r2SCAN+rVV10 run on Ni5Pt (P4/mmm), (110) surface, 3.6 Å thin film finished: net magnetization = 0.74 μB per atom
BEEF-vdW run on In3Co4Ru (P4/mmm) finished: net magnetization = 0.62 μB per atom
r2SCAN+rVV10 run on MnPdCaGe2 (I-4m2), (100) surface, 4.1 Å thin film finished: net magnetization = 0.85 μB per atom
HSE run on NiDy2BaO5 (Immm) finished: net magnetization = 1.33 μB per atom
HSE run on CrTeSe4 (P2/m) finished: net magnetization = 0.35 μB per atom
HSE run on Co2PtPd (P4/nmm), (100) surface, 8.0 Å film finished: net magnetization = 1.29 μB per atom
GGA-PBEsol run on UFe4Sn2 (P42/mnm), (100) surface, 7.1 Å film finished: net magnetization = 0.73 μB per atom
GGA-PBEsol run on WVGe4 (P4/mmm), (110) surface, 9.3 Å thin film finished: net magnetization = 0.13 μB per atom
r²SCAN run on Mn2PAs (Pmn2_1), (010) surface, 10.6 Å thin film finished: net magnetization = 1.24 μB per atom
HSE run on MnMgCd6S4Se4 (P2/m) finished: net magnetization = 0.31 μB per atom
rev-vdW-DF2 run on TaFeTe3 (P2_1/m), two-dimensional crystal, number of layers: 2 finished: net magnetization = 0.36 μB per atom
HSE12s run on ZnSr2Ba2, (001) slab, thickness ≈ 13 Å, indices referred to the ordered cell, Eu substituted for the outermost Sr finished: net magnetization = 3.10 μB per atom
GGA-PBEsol run on Pb2FeLiO6, (010) slab, thickness ≈ 8 Å, indices referred to the ordered cell, Hf substituted for the outermost Pb finished: net magnetization = 0.25 μB per atom
HSE run on IrFe5 (P4/mmm) finished: net magnetization = 2.60 μB per atom
HISS run on CuGdO2, (11-20) slab, thickness ≈ 7 Å, indices referred to the ordered cell, Ga substituted for the outermost Gd finished: net magnetization = 0.88 μB per atom
HSE run on Rh6IrFe2 (C2/m), (100) surface, 12.4 Å thin film finished: net magnetization = 1.11 μB per atom